Simulation summary

α-cristobalite SiO2(101) with 4.9 F per nm², ligand transfer F* + SnCl2 → Cl* + SnFCl, which hands Cl to a top Si atom (originally bonded to 3 O and 1 F), 1.63 nm² cell | transition-state theory on HSE06-D3(BJ)//r²SCAN+rVV10 (remark: r2SCAN+rVV10 missed its lab check on barriers; a lower path may exist) | log10 of the rate of crossing the barrier in s⁻¹ (from the gas at 1 Torr, per free site, 150 °C): -8.2 | log10 of the rate of crossing the barrier in s⁻¹ (from the gas at 1 Torr, per free site, 250 °C): -6.4 | log10 of the rate of crossing the barrier in s⁻¹ (from the gas at 1 Torr, per free site, 350 °C): -5.2 | log10 of the rate constant of crossing the barrier in s⁻¹ (from the adsorbed state, 150 °C): -2.9 | log10 of the rate constant of crossing the barrier in s⁻¹ (from the adsorbed state, 250 °C): -0.1 | log10 of the rate constant of crossing the barrier in s⁻¹ (from the adsorbed state, 350 °C): 1.9